- Al,Ta-codoped polar orthorhombic ZrO2 (Pca2₁) with 6.25% Al and 6.25% Ta on the cation sites, (001) film at -2% biaxial strain, one quasi-random Zr28Al2Ta2O64 cell, uniform polarization reversal through the tetragonal structure: r²SCAN (remark: the same calculation in r2SCAN+rVV10 missed its lab check; real films switch at far lower fields) intrinsic coercive field from the path's steepest slope (forward) 8.5 MV/cm, intrinsic coercive field from the path's steepest slope (backward) 10.4 MV/cm
- the sublimation Mg2(C8H11N2)2(tBu)2(s) → Mg2(C8H11N2)2(tBu)2(g) (C8H11N2 has SMILES CC(C)N=Cc1ccc[n-]1), molecular crystal, space group P-1, 1 formula unit per primitive cell: r2SCAN-D4//rev-vdW-DF2 (remark: the same calculation in rev-vdW-DF2 missed its lab check on differences between like compounds) static sublimation energy (no vibrations) 152.7 kJ/mol, sublimation enthalpy at 298 K 148.2 kJ/mol, D4 dispersion part of the static sublimation energy 94.3 kJ/mol
- reaction of H3PO4 with SnF3–OSn(OH)3 (model compound for SnO2) that cleaves the Sn–O linkage in aqueous solution, 3 further explicit waters, etchant at 1 mol/L, a path on which the metal first binds the new group: ωB97M-V/SMD//B3LYP-D4 (remark: this method missed its lab check; includes the metal's uptake of water; the metal may hold too few waters; forms with a further bridge, which can be much lower, were left out) electronic energy of the reactant complex relative to the separated reactants -233.7 kJ/mol, electronic energy of the intermediate relative to the separated reactants (with the bond whole and a new group other than water on the metal) -285.9 kJ/mol, electronic energy of the product complex relative to the separated reactants -249.3 kJ/mol
- amorphous Ga-Zn mixed oxide with a molar Ga-to-Zn ratio of 5:1, Ga atom (bonded to 5 O at 1.80 to 2.29 Å), defect-free, quenched sample 3: HSE06 on r2SCAN geometries (remark: such values missed their lab check; a learned potential made the glass) quadrupole coupling C_Q of ⁷¹Ga 28.1 MHz
- low-cristobalite SiO2(101) (single-silanol coverage: 4.9 nm⁻²), band of the O-H stretch of OH bonded to La (one mode per cell) at the reacting site before the step La-O-H* + HfCl4 → La-O-HfCl3* + HCl (earlier: LaCp3 binds at O-H and loses Cp as CpH, then H2O replaces the grafted group's Cp with OH, releasing CpH (twice)), 1.6 nm² cell: r2SCAN+rVV10 (remark: such values missed their lab check in r2SCAN+rVV10; other bonds also changed, which the equation doesn't show) harmonic wavenumber 3865 cm-1, anharmonic wavenumber (Morse estimate) 3677 cm-1, harmonic wavenumber with D in place of H 2815 cm-1
- CoSi(100) slab with one Sc atom substituted at the Co site 3.0 Å below its Co/Si-terminated surface: r2SCAN+rVV10 on rescaled rev-vdW-DF2 geometries (remark: the same calculation in rev-vdW-DF2 missed its lab check on pure metals; the slab may have a lower magnetic state; the clean slab may be magnetic) substitution energy (Sc taken from solid Sc, Co returned to ferromagnetic solid Co) 1.31 eV
- amorphous Ga-Zn mixed oxide with a molar Ga-to-Zn ratio of 1:5, O atom (bonded to 1 Ga and 3 Zn; 3.07 Å from the defect) at an O vacancy (charge 0; the missing O was bonded to 1 Ga and 3 Zn; nearest metals Zn at 1.5 Å, Zn at 1.6 Å, Zn at 1.6 Å, Ga at 2.6 Å and Zn at 3.2 Å): HSE06 on r2SCAN geometries (remark: such values missed their lab check; a learned potential made the glass) quadrupole coupling C_Q of ¹⁷O -3.07 MHz
- trigonal Al3Pd2 in P-3m1, free-standing 0.98 nm diameter [2-1-10] nanowire, 20 atoms per repeat, as Al12Pd8, 300 K, current along the wire: PBEsol on rescaled r2SCAN geometries (remark: not checked against measurements) ballistic conductance 8.15 G₀, ballistic conductance per cross-sectional area 0.842 ×10¹⁵ S/m², ratio to the bulk's ballistic conductance per area 1.51, ratio to the bulk's conductivity (at the same constant relaxation time) 1.23